{"compound": "gas-phase reaction MoCpMe(CO)3 + H2 → MoHMe(CO)3 + CpH", "method": "transition-state theory on r²SCAN-D4//PBE0-D3(BJ)", "remark": "not checked against measurements; the saddle lies below the separated products; oxidative addition wasn't searched", "log10(k_obs/s⁻¹) under pseudo-first-order conditions, 100 Pa co-reactant, 200 °C": -20.5, "log10(k_obs/s⁻¹) under pseudo-first-order conditions, 100 Pa co-reactant, 300 °C": -16.1, "log10(k_obs/s⁻¹) under pseudo-first-order conditions, 100 Pa co-reactant, 400 °C": -13.0}
{"compound": "gas-phase reaction GaBr3 + H2S → GaBr2(SH) + HBr", "method": "transition-state theory on ωB97M(2)//PBE0-D3(BJ)", "remark": "not checked against measurements; the saddle lies below the separated products; the barrier from the reactants' complex may be much higher", "log10(k_obs/s⁻¹) under pseudo-first-order conditions, 100 Pa co-reactant, 200 °C": -0.8, "log10(k_obs/s⁻¹) under pseudo-first-order conditions, 100 Pa co-reactant, 300 °C": -0.2, "log10(k_obs/s⁻¹) under pseudo-first-order conditions, 100 Pa co-reactant, 400 °C": 0.3}
{"compound": "gas-phase reaction HfI4 + H2S → HfI3(SH) + HI", "method": "transition-state theory on ωB97M-V//PBE0-D3(BJ)", "remark": "not checked against measurements; the barrier from the reactants' complex may be much higher", "log10(k_obs/s⁻¹) under pseudo-first-order conditions, 100 Pa co-reactant, 200 °C": -4.6, "log10(k_obs/s⁻¹) under pseudo-first-order conditions, 100 Pa co-reactant, 300 °C": -3.2, "log10(k_obs/s⁻¹) under pseudo-first-order conditions, 100 Pa co-reactant, 400 °C": -2.2}
{"compound": "gas-phase reaction WO2F2 + SiH4 → WO2HF + SiH3F", "method": "transition-state theory on r²SCAN-D4//PBE0-D3(BJ)", "remark": "not checked against measurements", "log10(k_obs/s⁻¹) under pseudo-first-order conditions, 100 Pa co-reactant, 200 °C": -4.4, "log10(k_obs/s⁻¹) under pseudo-first-order conditions, 100 Pa co-reactant, 300 °C": -3.1, "log10(k_obs/s⁻¹) under pseudo-first-order conditions, 100 Pa co-reactant, 400 °C": -2.2}
{"compound": "gas-phase reaction MoF5 + NH3 → MoF4(NH2) + HF", "method": "transition-state theory on ωB97M-V//PBE0-D3(BJ)", "remark": "not checked against measurements; the reactants first form a complex; the barrier from the reactants' complex may be much higher", "log10(k_obs/s⁻¹) under pseudo-first-order conditions, 100 Pa co-reactant, 200 °C": 1.9, "log10(k_obs/s⁻¹) under pseudo-first-order conditions, 100 Pa co-reactant, 300 °C": 1.9, "log10(k_obs/s⁻¹) under pseudo-first-order conditions, 100 Pa co-reactant, 400 °C": 2.0}
{"compound": "the gas-phase reaction TiCp(NMe2)3 + HF → TiF(NMe2)3 + CpH", "method": "transition-state theory on CCSD(T)//PBE0-D3(BJ)", "remark": "not checked against measurements; the barrier from the reactants' complex may be much higher", "log10(k_obs/s⁻¹) under pseudo-first-order conditions, 100 Pa co-reactant, 200 °C": -4.0, "log10(k_obs/s⁻¹) under pseudo-first-order conditions, 100 Pa co-reactant, 300 °C": -2.9, "log10(k_obs/s⁻¹) under pseudo-first-order conditions, 100 Pa co-reactant, 400 °C": -2.1}
{"compound": "gas-phase reaction Co(acac)3 + H2 → CoH(acac)2 + Hacac", "system": "acac: acetylacetonato", "method": "transition-state theory on ωB97M(2)//PBE0-D3(BJ)", "remark": "not checked against measurements; oxidative addition wasn't searched", "log10(k_obs/s⁻¹) under pseudo-first-order conditions, 100 Pa co-reactant, 200 °C": -14.7, "log10(k_obs/s⁻¹) under pseudo-first-order conditions, 100 Pa co-reactant, 300 °C": -11.1, "log10(k_obs/s⁻¹) under pseudo-first-order conditions, 100 Pa co-reactant, 400 °C": -8.6}
{"compound": "gas-phase reaction MoO2(Me-amd)2 + H2 → MoO2H(Me-amd) + HMe-amd", "system": "Me-amd: N,N'-dimethylacetamidinato", "method": "transition-state theory on ωB97M-V//PBE0-D3(BJ)", "remark": "not checked against measurements", "log10(k_obs/s⁻¹) under pseudo-first-order conditions, 100 Pa co-reactant, 200 °C": -10.1, "log10(k_obs/s⁻¹) under pseudo-first-order conditions, 100 Pa co-reactant, 300 °C": -7.7, "log10(k_obs/s⁻¹) under pseudo-first-order conditions, 100 Pa co-reactant, 400 °C": -6.1}
{"compound": "the gas-phase reaction As(OiPr)3 + H2O → As(OH)(OiPr)2 + iPrOH", "method": "transition-state theory on PBE0-D3(BJ)", "remark": "not checked against measurements; the barrier from the reactants' complex may be much higher", "log10(k_obs/s⁻¹) under pseudo-first-order conditions, 100 Pa co-reactant, 200 °C": -8.3, "log10(k_obs/s⁻¹) under pseudo-first-order conditions, 100 Pa co-reactant, 300 °C": -6.5, "log10(k_obs/s⁻¹) under pseudo-first-order conditions, 100 Pa co-reactant, 400 °C": -5.3}
{"compound": "gas-phase reaction AlMe2(OiPr) + HF → AlMe2F + iPrOH", "method": "transition-state theory on r²SCAN-D4//PBE0-D3(BJ)", "remark": "not checked against measurements; the reactants first form a complex; the barrier from the reactants' complex may be much higher; at the collision or kT/h limit", "log10(k_obs/s⁻¹) under pseudo-first-order conditions, 100 Pa co-reactant, 200 °C": 7.0}
{"compound": "gas-phase reaction Te(NEtMe)2 + NH3 → Te(NH2)(NEtMe) + HNEtMe", "method": "transition-state theory on ωB97M(2)//PBE0-D3(BJ)", "remark": "not checked against measurements; the barrier from the reactants' complex may be much higher", "log10(k_obs/s⁻¹) under pseudo-first-order conditions, 100 Pa co-reactant, 200 °C": -6.6, "log10(k_obs/s⁻¹) under pseudo-first-order conditions, 100 Pa co-reactant, 300 °C": -5.0, "log10(k_obs/s⁻¹) under pseudo-first-order conditions, 100 Pa co-reactant, 400 °C": -3.9}
{"compound": "gas-phase reaction SiF4 + NH3 → SiF3(NH2) + HF", "method": "transition-state theory on ωB97M-V//PBE0-D3(BJ)", "remark": "not checked against measurements; the barrier from the reactants' complex may be much higher", "log10(k_obs/s⁻¹) under pseudo-first-order conditions, 100 Pa co-reactant, 200 °C": -8.3, "log10(k_obs/s⁻¹) under pseudo-first-order conditions, 100 Pa co-reactant, 300 °C": -6.3, "log10(k_obs/s⁻¹) under pseudo-first-order conditions, 100 Pa co-reactant, 400 °C": -4.9}
{"compound": "gas-phase reaction MgH2 + NH3 → MgH(NH2) + H2", "method": "transition-state theory on r²SCAN-D4//PBE0-D3(BJ)", "remark": "not checked against measurements; the barrier from the reactants' complex may be much higher", "log10(k_obs/s⁻¹) under pseudo-first-order conditions, 100 Pa co-reactant, 200 °C": 4.9, "log10(k_obs/s⁻¹) under pseudo-first-order conditions, 100 Pa co-reactant, 300 °C": 4.8, "log10(k_obs/s⁻¹) under pseudo-first-order conditions, 100 Pa co-reactant, 400 °C": 4.8}
{"compound": "gas-phase reaction Co(MeCp)2 + H2 → Co(MeCp)H + MeCpH", "method": "transition-state theory on ωB97M(2)//PBE0-D3(BJ)", "remark": "not checked against measurements; the saddle lies below the separated products; far from the other functionals; a ground state's spin is unsure; the products need a change of spin; oxidative addition wasn't searched", "log10(k_obs/s⁻¹) under pseudo-first-order conditions, 100 Pa co-reactant, 200 °C": -21.2, "log10(k_obs/s⁻¹) under pseudo-first-order conditions, 100 Pa co-reactant, 300 °C": -15.6, "log10(k_obs/s⁻¹) under pseudo-first-order conditions, 100 Pa co-reactant, 400 °C": -11.7}
{"compound": "gas-phase reaction Ga(OtBu)3 + NH3 → Ga(NH2)(OtBu)2 + tBuOH", "method": "transition-state theory on ωB97M-V//PBE0-D3(BJ)", "remark": "not checked against measurements; the saddle lies below the separated products; the reactants first form a complex; the barrier from the reactants' complex may be much higher", "log10(k_obs/s⁻¹) under pseudo-first-order conditions, 100 Pa co-reactant, 200 °C": 4.6, "log10(k_obs/s⁻¹) under pseudo-first-order conditions, 100 Pa co-reactant, 300 °C": 4.2, "log10(k_obs/s⁻¹) under pseudo-first-order conditions, 100 Pa co-reactant, 400 °C": 4.0}
{"compound": "gas-phase reaction HfCp2Me2 + HF → HfCpMe2F + CpH", "method": "transition-state theory on r²SCAN-D4//PBE0-D3(BJ)", "remark": "not checked against measurements; the barrier from the reactants' complex may be much higher", "log10(k_obs/s⁻¹) under pseudo-first-order conditions, 100 Pa co-reactant, 200 °C": -1.4, "log10(k_obs/s⁻¹) under pseudo-first-order conditions, 100 Pa co-reactant, 300 °C": -0.6, "log10(k_obs/s⁻¹) under pseudo-first-order conditions, 100 Pa co-reactant, 400 °C": 0.0}
{"compound": "the gas-phase reaction PMe3 + HF → PMe2F + CH4", "method": "transition-state theory on PBE0-D3(BJ)", "remark": "not checked against measurements; the barrier from the reactants' complex may be much higher", "log10(k_obs/s⁻¹) under pseudo-first-order conditions, 100 Pa co-reactant, 200 °C": -23.1, "log10(k_obs/s⁻¹) under pseudo-first-order conditions, 100 Pa co-reactant, 300 °C": -18.4, "log10(k_obs/s⁻¹) under pseudo-first-order conditions, 100 Pa co-reactant, 400 °C": -15.2}
{"compound": "gas-phase reaction BF3 + H2S → BF2(SH) + HF", "method": "transition-state theory on CCSD(T)//PBE0-D3(BJ)", "remark": "not checked against measurements; the barrier from the reactants' complex may be much higher", "log10(k_obs/s⁻¹) under pseudo-first-order conditions, 100 Pa co-reactant, 200 °C": -12.0, "log10(k_obs/s⁻¹) under pseudo-first-order conditions, 100 Pa co-reactant, 300 °C": -9.4, "log10(k_obs/s⁻¹) under pseudo-first-order conditions, 100 Pa co-reactant, 400 °C": -7.5}
{"compound": "gas-phase reaction AsF3 + NH3 → AsF2(NH2) + HF", "method": "transition-state theory on PBE0-D3(BJ)", "remark": "not checked against measurements; the barrier from the reactants' complex may be much higher", "log10(k_obs/s⁻¹) under pseudo-first-order conditions, 100 Pa co-reactant, 200 °C": -2.3, "log10(k_obs/s⁻¹) under pseudo-first-order conditions, 100 Pa co-reactant, 300 °C": -1.4, "log10(k_obs/s⁻¹) under pseudo-first-order conditions, 100 Pa co-reactant, 400 °C": -0.7}
{"compound": "the gas-phase reaction Al(OiPr)3 + H2S → Al(OiPr)2(SH) + iPrOH", "method": "transition-state theory on CCSD(T)//PBE0-D3(BJ)", "remark": "not checked against measurements; the saddle lies below the separated products; the reactants first form a complex; the barrier from the reactants' complex may be much higher", "log10(k_obs/s⁻¹) under pseudo-first-order conditions, 100 Pa co-reactant, 200 °C": 4.0, "log10(k_obs/s⁻¹) under pseudo-first-order conditions, 100 Pa co-reactant, 300 °C": 3.8, "log10(k_obs/s⁻¹) under pseudo-first-order conditions, 100 Pa co-reactant, 400 °C": 3.6}
{"compound": "gas-phase reaction GaH3 + HF → GaH2F + H2", "method": "transition-state theory on PBE0-D3(BJ)", "remark": "not checked against measurements; the barrier from the reactants' complex may be much higher", "log10(k_obs/s⁻¹) under pseudo-first-order conditions, 100 Pa co-reactant, 200 °C": 2.5, "log10(k_obs/s⁻¹) under pseudo-first-order conditions, 100 Pa co-reactant, 300 °C": 2.7, "log10(k_obs/s⁻¹) under pseudo-first-order conditions, 100 Pa co-reactant, 400 °C": 2.9}
{"compound": "gas-phase reaction SiHMe3 + NH3 → SiMe3(NH2) + H2", "method": "transition-state theory on ωB97M-V//PBE0-D3(BJ)", "remark": "not checked against measurements; the barrier from the reactants' complex may be much higher", "log10(k_obs/s⁻¹) under pseudo-first-order conditions, 100 Pa co-reactant, 200 °C": -16.7, "log10(k_obs/s⁻¹) under pseudo-first-order conditions, 100 Pa co-reactant, 300 °C": -13.3, "log10(k_obs/s⁻¹) under pseudo-first-order conditions, 100 Pa co-reactant, 400 °C": -10.9}
{"compound": "gas-phase reaction Al(iBu)3 + HF → Al(iBu)2F + isobutane", "method": "transition-state theory on ωB97M(2)//PBE0-D3(BJ)", "remark": "not checked against measurements; the reactants first form a complex; the barrier from the reactants' complex may be much higher", "log10(k_obs/s⁻¹) under pseudo-first-order conditions, 100 Pa co-reactant, 200 °C": 5.1, "log10(k_obs/s⁻¹) under pseudo-first-order conditions, 100 Pa co-reactant, 300 °C": 4.7, "log10(k_obs/s⁻¹) under pseudo-first-order conditions, 100 Pa co-reactant, 400 °C": 4.5}
{"compound": "the gas-phase reaction SnMe4 + NH3 → SnMe3(NH2) + CH4", "method": "transition-state theory on ωB97M-V//PBE0-D3(BJ)", "remark": "not checked against measurements; the barrier from the reactants' complex may be much higher", "log10(k_obs/s⁻¹) under pseudo-first-order conditions, 100 Pa co-reactant, 200 °C": -15.9, "log10(k_obs/s⁻¹) under pseudo-first-order conditions, 100 Pa co-reactant, 300 °C": -12.5, "log10(k_obs/s⁻¹) under pseudo-first-order conditions, 100 Pa co-reactant, 400 °C": -10.1}
{"compound": "the gas-phase reaction Mo(NtBu)2(StBu)2 + H2 → Mo(NtBu)2H(StBu) + tBuSH", "method": "transition-state theory on PBE0-D3(BJ)", "remark": "not checked against measurements", "log10(k_obs/s⁻¹) under pseudo-first-order conditions, 100 Pa co-reactant, 200 °C": -9.2, "log10(k_obs/s⁻¹) under pseudo-first-order conditions, 100 Pa co-reactant, 300 °C": -6.9, "log10(k_obs/s⁻¹) under pseudo-first-order conditions, 100 Pa co-reactant, 400 °C": -5.2}
{"compound": "gas-phase reaction InMe2(OiPr) + NH3 → InMe2(NH2) + iPrOH", "method": "transition-state theory on CCSD(T)//PBE0-D3(BJ)", "remark": "not checked against measurements; the saddle lies below the separated products; the reactants first form a complex; the barrier from the reactants' complex may be much higher", "log10(k_obs/s⁻¹) under pseudo-first-order conditions, 100 Pa co-reactant, 200 °C": 4.9, "log10(k_obs/s⁻¹) under pseudo-first-order conditions, 100 Pa co-reactant, 300 °C": 4.4, "log10(k_obs/s⁻¹) under pseudo-first-order conditions, 100 Pa co-reactant, 400 °C": 4.0}
{"compound": "gas-phase reaction Ta(OMe)5 + H2S → Ta(OMe)4(SH) + MeOH", "method": "transition-state theory on PBE0-D3(BJ)", "remark": "not checked against measurements; the saddle lies below the separated products; the barrier from the reactants' complex may be much higher", "log10(k_obs/s⁻¹) under pseudo-first-order conditions, 100 Pa co-reactant, 200 °C": 1.9, "log10(k_obs/s⁻¹) under pseudo-first-order conditions, 100 Pa co-reactant, 300 °C": 1.9, "log10(k_obs/s⁻¹) under pseudo-first-order conditions, 100 Pa co-reactant, 400 °C": 1.9}
{"compound": "gas-phase reaction SeEt2 + H2O → SeEt(OH) + C2H6", "method": "transition-state theory on ωB97M(2)//PBE0-D3(BJ)", "remark": "not checked against measurements; the barrier from the reactants' complex may be much higher", "log10(k_obs/s⁻¹) under pseudo-first-order conditions, 100 Pa co-reactant, 200 °C": -37.0, "log10(k_obs/s⁻¹) under pseudo-first-order conditions, 100 Pa co-reactant, 300 °C": -29.9, "log10(k_obs/s⁻¹) under pseudo-first-order conditions, 100 Pa co-reactant, 400 °C": -25.0}
{"compound": "the gas-phase reaction SiHMe(OEt)2 + HF → SiHMeF(OEt) + EtOH", "method": "transition-state theory on ωB97M(2)//PBE0-D3(BJ)", "remark": "not checked against measurements; the barrier from the reactants' complex may be much higher", "log10(k_obs/s⁻¹) under pseudo-first-order conditions, 100 Pa co-reactant, 200 °C": -3.6, "log10(k_obs/s⁻¹) under pseudo-first-order conditions, 100 Pa co-reactant, 300 °C": -2.6, "log10(k_obs/s⁻¹) under pseudo-first-order conditions, 100 Pa co-reactant, 400 °C": -1.9}
{"compound": "gas-phase reaction GeCl4 + NH3 → GeCl3(NH2) + HCl", "method": "transition-state theory on ωB97M(2)//PBE0-D3(BJ)", "remark": "not checked against measurements; the barrier from the reactants' complex may be much higher", "log10(k_obs/s⁻¹) under pseudo-first-order conditions, 100 Pa co-reactant, 200 °C": -5.3, "log10(k_obs/s⁻¹) under pseudo-first-order conditions, 100 Pa co-reactant, 300 °C": -3.9, "log10(k_obs/s⁻¹) under pseudo-first-order conditions, 100 Pa co-reactant, 400 °C": -2.9}
{"compound": "the gas-phase reaction SiH3(NMe2) + HF → SiH3F + HNMe2", "method": "transition-state theory on r²SCAN-D4//PBE0-D3(BJ)", "remark": "not checked against measurements; the barrier from the reactants' complex may be much higher", "log10(k_obs/s⁻¹) under pseudo-first-order conditions, 100 Pa co-reactant, 200 °C": 2.6, "log10(k_obs/s⁻¹) under pseudo-first-order conditions, 100 Pa co-reactant, 300 °C": 2.5, "log10(k_obs/s⁻¹) under pseudo-first-order conditions, 100 Pa co-reactant, 400 °C": 2.5}
{"compound": "gas-phase reaction Ti(NEtMe)4 + NH3 → Ti(NH2)(NEtMe)3 + HNEtMe", "method": "transition-state theory on ωB97M-V//PBE0-D3(BJ)", "remark": "not checked against measurements; the barrier from the reactants' complex may be much higher", "log10(k_obs/s⁻¹) under pseudo-first-order conditions, 100 Pa co-reactant, 200 °C": -5.2, "log10(k_obs/s⁻¹) under pseudo-first-order conditions, 100 Pa co-reactant, 300 °C": -4.1, "log10(k_obs/s⁻¹) under pseudo-first-order conditions, 100 Pa co-reactant, 400 °C": -3.2}